Computed values

## unterminated 4H-SiC(112̄0) surface, surface C atom (bonded to 3 Si, and to C of the adsorbate; level with the adsorbate-free surface's top heavy atom) beside reacted acetic acid (split into C2H3O2 (on C and Si) and H (on C)), coverage 0.93 per nm²
r²SCAN+rVV10 results
remark: other products may be lower
d_min(C–Si): 1.85 Å
max. C-Si bond distance: 1.98 Å
C–C bond distance to the adsorbed species: 1.60 Å